Calculated properties

Tl₂MnGeTe₄ (I-42m) by r2SCAN+rVV10 => magnetic moment 0.00 μ_B/atom
NbCr₄Al (F-43m) by DFT-r2SCAN => magnetic moment 0.00 μ_B/atom
CeCoOSe₂ (C2/m) by DFT-r2SCAN => magnetic moment 0.00 μ_B/atom
NiCuAu (C2/m) by DFT-r2SCAN => magnetic moment 0.00 μ_B/atom
Hf4Fe7Si6 (Im-3m) by DFT-r2SCAN => magnetic moment 0.33 μ_B/atom
Sr₃Ti₂VO₉ (C2/m) by r2SCAN+U => magnetic moment 0.00 μ_B/atom
KNiBr₃ (P6₃/mmc) by r2SCAN+U+rVV10 => magnetic moment 0.00 μ_B/atom
Cr14MoO24 (P-1) by r2SCAN+U => magnetic moment 0.00 μ_B/atom
Na₂CoAuO₄ (Amm2) by r2SCAN+U => magnetic moment 0.00 μ_B/atom
NaLiFe₂P₂ (P4mm) by DFT-r2SCAN => magnetic moment 0.00 μ_B/atom
NaW₂O₂Cl₆ (Imm2) by r2SCAN+U+rVV10 => magnetic moment 0.01 μ_B/atom
Pd₁₂Pt₅Ag (C2/m) by DFT-r2SCAN => magnetic moment 0.37 μ_B/atom
ZnNb₄Te₈ (F-43m) by r2SCAN+rVV10 => magnetic moment 0.00 μ_B/atom
Na₃ThPa₂Te₆ (P-1) by r2SCAN+rVV10 => magnetic moment 0.41 μ_B/atom
C₄H₈K₂N₄NiO₁₀ (P2₁/c) by r2SCAN+U+rVV10 => magnetic moment 0.00 μ_B/atom
Pu₂BrCl₅ (Pm) by r2SCAN+U => magnetic moment 1.25 μ_B/atom